Calculated properties

r²SCAN gives ordered In0.25Ga0.75P0.75As0.25 (R3m) (remark: without LO-TO splitting) a highest optical phonon frequency at Γ of 374 1/cm.
r²SCAN predicts that Ba4H4At3Br (I4mm) has a static relative permittivity of 10.
HISS gives ordered ZnSn0.5Si0.5As2 (I-42m) (ε_biax = -1.6% in the (001) plane) a calculated band-gap energy of 1.2 eV.
HSE06 gives In3Ga2P4As (Imm2) a longest In–neighbour distance in the first coordination sphere of 2.603 Å.
mTASK predicts that Al2GaB2As5 (R3m) has a m_h* (harmonic average over directions) of 0.239 m0.
HSE06 predicts that TiSiC2 (P-4m2) (-1% axial strain in the [110] direction) has a calculated direct band gap of 1.620 eV.
PBEsol+DMFT gives CuCrO2 (Cmcm) (at 3 GPa) a maximum dynamically screened moment of a d shell in the paramagnetic state of 2.877 μB and a highest instantaneous on-site magnetic moment of the d electrons of 3.031 μB.
GGA-PBEsol predicts that Tl2MgSe4 (P-42m) (remark: doubtful: the gap is so narrow that the bands may be inverted) has an electron effective mass m* of 0.05 m0.